DFT results

## amorphous InGaZnO4 with 6.9 OH per nm², surface O atom (bonded to Ga, and to Si of the adsorbate; 0.3 Å below the adsorbate-free surface's top heavy atom; one of 2 alike) beside the adsorbed product of the step O-H* + O-SiH(NMe2)2* → (O)2SiH(NMe2)* + HNMe2 (earlier: SiH(NMe2)3 binds at O-H and loses NMe2 as HNMe2), coverage 0.86 per nm²
r2SCAN+rVV10 results
remark: one small patch, and a learned potential made the glass; the surface is metastable, as it has a lower form; the product may have lower forms
bond length O-Ga: 1.81 Å
bond length O-Si (to the adsorbate): 1.62 Å